{"formula": "WSSe", "sg": "R3m, No. 160", "case": "two-dimensional (2D) nanosheet, 1 ML", "xc": "PBE", "remark": "doubtful", "ionization potential [eV]": 5.76}
{"formula": "ordered Ta0.5Nb0.5N", "sg": "Imm2, No. 44", "xc": "LDA", "min. optical phonon freq. at Γ (imag. as negative) [1/cm]": 239.7}
{"formula": "LiIn", "sg": "Pm-3m, No. 221", "case": "Li_In^{0}, 32-atom host supercell, In-rich regime", "xc": "r2SCAN", "ΔEf [eV]": 0.84}
{"formula": "HfTiSi4", "sg": "P2/c", "xc": "SevenNet-0 (machine-learned potential)", "remark": "without LO-TO splitting", "highest phonon wavenumber at q = 0 (without LO–TO splitting) [1/cm]": 324}